amorphous IZO (In:Zn = 64:36) | r2SCAN+rVV10 (remark: a learned potential made the glass) | mass density: 6.553 g cm⁻³ | E: 102 GPa | mean cationic coordination number ⟨CN⟩: 5.12 | average bond length: 2.111 Å | formation energy E_f: -1.70 eV per atom
amorphous Al₃₆.₈Hf₄.₅O₄₇.₅N₁₁.₁ | r2SCAN+rVV10 (remark: a learned potential made the glass) | mass density: 4.094 g cm⁻³ | E: 177 GPa | mean cationic coordination number ⟨CN⟩: 4.64 | average bond length: 1.872 Å | formation energy E_f: -2.88 eV per atom
amorphous Si₃₃.₁Al₆.₈O₂₇.₇N₃₂.₅ | r2SCAN+rVV10 (remark: a learned potential made the glass) | mass density: 2.877 g cm⁻³ | E: 182 GPa | mean cationic coordination number ⟨CN⟩: 4.03 | average bond length: 1.723 Å | formation energy E_f: -1.89 eV per atom
amorphous Al-Ba-O (cation ratio Al:Ba = 67:33) | r2SCAN+rVV10 (remark: a learned potential made the glass) | mass density: 3.907 g cm⁻³ | E: 70.6 GPa | mean cationic coordination number ⟨CN⟩: 5.05 | average bond length: 2.235 Å | formation energy E_f: -3.23 eV per atom